| Formula | Symmetry | Case | Theory | Result |
|---|---|---|---|---|
| Pb$_{7}$GeO$_{8}$ | Cm | (001) plane strained biaxially by -2% | rev-vdW-DF2 | largest Ge–ligand distance in the first coordination shell 1.960 Å; strain perpendicular to the (001) plane 1.882 % |
| WGeSi | Amm2 | -1% strain applied along the [010] axis | r2SCAN | largest Ge–ligand distance in the first coordination shell 2.722 Å; mean transverse strain ε$_{trans}$ 0.150 % |
| ordered WGe$_{0.6}$Si$_{1.4}$ | Fmm2 | -1% strain applied along the [100] axis | PBE | largest Ge–ligand distance in the first coordination shell 2.720 Å; mean transverse strain ε$_{trans}$ 0.145 % |
| Pt$_{3}$Ge | C2/m | at a pressure of 3 GPa | PBEsol | largest Ge–ligand distance in the first coordination shell 2.577 Å; volumetric change -1.247 % |
| PtNi$_{7}$Ge$_{7}$Si | Cm | (001) plane strained biaxially by -1.6% | PBEsol | largest Ge–ligand distance in the first coordination shell 2.810 Å; strain perpendicular to the (001) plane 1.740 % |
| La$_{2}$Mn$_{3}$Ir$_{3}$Ge$_{4}$ | P2/m | (001) plane strained biaxially by -0.75% | PBEsol | largest Ge–ligand distance in the first coordination shell 2.538 Å; strain perpendicular to the (001) plane 0.578 % |
| ordered Ge$_{0.25}$Si$_{0.75}$ | Fmm2 | -1.5% strain applied along the [001] axis | PBEsol | largest Ge–ligand distance in the first coordination shell 2.429 Å; mean transverse strain ε$_{trans}$ 0.480 % |
| ordered Hf$_{0.5}$Ti$_{0.5}$Ge$_{0.5}$Si$_{1.5}$ | C2 | (010) plane strained biaxially by -2.4% | PBE | largest Ge–ligand distance in the first coordination shell 3.326 Å; strain perpendicular to the (010) plane 0.722 % |
| Ge4SSe3 | Pm | at 4 GPa | rev-vdW-DF2 | largest Ge–ligand distance in the first coordination shell 2.590 Å; volumetric change -9.418 % |
| Ga$_{2}$Al$_{2}$GeO$_{8}$ | C2/m | +0.5% strain applied along the [010] axis | PBEsol | largest Ge–ligand distance in the first coordination shell 1.949 Å; mean transverse strain ε$_{trans}$ -0.147 % |
| monoclinic CoGe | C2/m | -1.2% biaxial strain in the (001) plane | PBEsol | largest Ge–ligand distance in the first coordination shell 2.465 Å; strain perpendicular to the (001) plane 0.826 % |
| ZrPt$_{3}$Si$_{3}$Ge | Pm | at a pressure of 4 GPa | PBEsol | largest Ge–ligand distance in the first coordination shell 2.780 Å; volumetric change -2.536 % |
| Ni2GeSi | Pmc21 | - | PBEsol | largest Ge–ligand distance in the first coordination shell 2.416 Å |
| TiSi2-type titanium digermanide | - | (001) plane strained biaxially by -1.5% | r2SCAN | largest Ge–ligand distance in the first coordination shell 2.862 Å; strain perpendicular to the (001) plane 0.708 % |
| GeSi2O6 | C2 | +1% uniaxial strain along [100] | PBE | largest Ge–ligand distance in the first coordination shell 1.756 Å; mean transverse strain ε$_{trans}$ -0.182 % |
| ordered Sn$_{0.125}$Si$_{0.375}$Ge$_{0.5}$ | Cm | (100) plane strained biaxially by -1.5% | r2SCAN | largest Ge–ligand distance in the first coordination shell 2.588 Å; strain perpendicular to the (100) plane 0.465 % |
| Y2GeSiO7 | Cm | -1% biaxial strain in the (010) plane | PBE | largest Ge–ligand distance in the first coordination shell 1.762 Å; strain perpendicular to the (010) plane 1.104 % |
| ordered Sn$_{0.1}$Ge$_{0.9}$ | Imm2 | +2.25% strain applied along the [100] axis | PBEsol | largest Ge–ligand distance in the first coordination shell 2.632 Å; mean transverse strain ε$_{trans}$ -0.506 % |
| PtPdGeSi | Pm | +1.6% uniaxial strain along [100] | r2SCAN | largest Ge–ligand distance in the first coordination shell 2.954 Å; mean transverse strain ε$_{trans}$ -0.558 % |
| TiTaGe$_{2}$Si$_{2}$ | F222 | - | r2SCAN | largest Ge–ligand distance in the first coordination shell 2.878 Å |
| Ge3SiO8 | P2/m | -0.8% uniaxial strain along [001] | PBE | largest Ge–ligand distance in the first coordination shell 1.952 Å; mean transverse strain ε$_{trans}$ 0.243 % |
| ordered Ge$_{0.5}$Si$_{0.5}$O$_{2}$ | C222$_{1}$ | (001) plane strained biaxially by +3% | PBEsol | largest Ge–ligand distance in the first coordination shell 1.746 Å; strain perpendicular to the (001) plane -0.267 % |
| orthorhombic NiGe | Pnma | +0.8% uniaxial strain along [100] | PBEsol | largest Ge–ligand distance in the first coordination shell 2.488 Å |
| MgGeSb$_{2}$ | Pna2$_{1}$ | (001) plane strained biaxially by +1% | PBEsol | largest Ge–ligand distance in the first coordination shell 2.662 Å; strain perpendicular to the (001) plane -0.701 % |